- Cs2ThCl6 (P-3m1, #164): HSE06 calculated maximum bandgap in the neighbourhood of the Fermi energy 6.416 eV, calculated E_LUMO − E_HOMO 6.416 eV
- Sr2MgTeO6 (C2/m, #12): AK13 calculated maximum bandgap in the neighbourhood of the Fermi energy 3.795 eV, calculated E_LUMO − E_HOMO 3.795 eV
- CdIn2GeO6 (R3, #146), neutral vacant cadmium site, 40-atom cell: HSE06 calculated maximum bandgap in the neighbourhood of the Fermi energy 1.694 eV, calculated E_LUMO − E_HOMO 0.288 eV, total magnetic moment per cell 2 μB, maximum spin magnetic moment on a single atom 0.372 μB
- Tl2TiFCl4 (P4/mmm, #123), neutral vacant chlorine site, 32-atom cell: PBE0 (remark: doubtful) calculated maximum bandgap in the neighbourhood of the Fermi energy 1.160 eV
- In5GaP4Sb2 (Cm), neutral Sb-on-In antisite (site 3 of 5), 36-atom cell: B1WC calculated maximum bandgap in the neighbourhood of the Fermi energy 0.812 eV, calculated E_LUMO − E_HOMO 0.812 eV
- MgZn6Se5Te2 (R3m, #160), gold-for-zinc substitution (site 2 of 6), 1 in 18: HSE06 (remark: doubtful: a missing or small moment may come from starting with too little spin, or none) calculated maximum bandgap in the neighbourhood of the Fermi energy 0.669 eV, calculated E_LUMO − E_HOMO 0.000 eV, total magnetic moment per cell 0.000 μB, maximum spin magnetic moment on a single atom 0.000 μB
- Cs2Sr2AsBi (P4mm), Ge substituting for Bi, 1 in 4: MS0 calculated maximum bandgap in the neighbourhood of the Fermi energy 0.796 eV, calculated E_LUMO − E_HOMO 0.000 eV
- α-rubidium azide, sodium-for-rubidium substitution, 1 in 8: GW (G0W0@r2SCAN) calculated maximum bandgap in the neighbourhood of the Fermi energy 7.311 eV, calculated E_LUMO − E_HOMO 7.311 eV